First-principles data

Crystal	System	Theory	Remark	Result
gas-phase conversion of SiH2Cl2 to SiHCl2SiCl3 via silylation by SiHCl3 with release of H2	-	CCSD(T)//ωB97X-D3(BJ)	not checked against measurements	activation enthalpy at 298 K (from separated reactants, singlet path) 288.4 kJ/mol
the gas-phase dissociative ionization e⁻ + SnMe(NH2)3 → SnMe(NH2)2⁺ + NH2 + 2 e⁻	-	PBE0-D3(BJ)//ωB97X-D3(BJ)	not checked against measurements	thermochemical threshold energy at 0 K 9.33 eV
atomic Cl adsorbed on aminated monoclinic HfO2(001), with 3.8 bridging NH2 and 3.8 bridging OH per nm²	adsorbate surface density 0.95 × 10¹⁸ m⁻²	r2SCAN+rVV10	the surface is metastable, as it has a lower form	net Bader charge on the adsorbate -0.57 e; vacuum level shift on adsorption 0.45 eV; magnitude of the adsorbate's Hirshfeld spin moment 0.26 μB
gaseous SeO2F	name: fluorodioxoselenium	r2SCAN-D4//ωB97X-D3(BJ)	not checked against measurements	vertical ionization energy 11.89 eV; adiabatic ionization energy (the cation is rearranged) 10.93 eV; vertical electron affinity 3.65 eV; anion vertical detachment energy 4.29 eV
clean RuAl(110) surface	surface Al atom (bonded to 6 Ru and 3 Al, and to O of the adsorbate; 0.1 Å above the adsorbate-free surface's top heavy atom) beside reacted Si(OEt)4 (split into C6H15O3Si (on Al and Ru) and C2H5O (on Al and Ru)), adsorbed at a surface density of 1.00 × 10¹⁴ per cm²	r2SCAN ΔSCF on r2SCAN+rVV10 geometries	its lab check passed, but had no case like this; other products may be lower	core-level Al 2p3/2 binding-energy shift (relative to the substrate's own line) 0.55 eV; initial-state part of the Al 2p3/2 shift (relative to the substrate's own line) 0.54 eV; final-state (screening) part of the Al 2p3/2 shift (relative to the substrate's own line) 0.01 eV
gas-phase dissociation Ru(EtCp)(CO)2⁺ (rearranged) → Ru(CO)2 + EtCp⁺	-	ωB97M-V//ωB97X-D3(BJ)	not checked against measurements; a ground state's spin is unsure	dissociation energy at 0 K 5.56 eV
CH3C(C)CH2(ads) → CH3C(C)CH(ads) + H(ads) on the Mo(110) surface	-	rev-vdW-DF2	this method missed its lab check	activation barrier from the adsorbed reactant 0.45 eV
NaCl-type MgO with 8 Be substituted for Mg per 16 formula units	most favorable arrangement found, cell and ions relaxed, space group P1, pseudo-cubic axes with a ≤ b ≤ c, monodomain fixed-strain response at 0 K	LDA	the same calculation in r2SCAN+rVV10 missed its lab check; the rock-salt cell is probably only metastable; the rock-salt cell is far from its ideal form; r2SCAN+rVV10 misses the rise in permittivity seen in real (Be,Mg)O films	lowest principal static permittivity 8.45; middle principal static permittivity 9.18; highest principal static permittivity 10.1